Computed values

TiTaCo₂Al₄ in P4mm, No. 99, Hf_Ta, substituted fraction x = 1/4 by r²SCAN -> DOS near EF (about ±0.4 eV) 0.634 states/eV per atom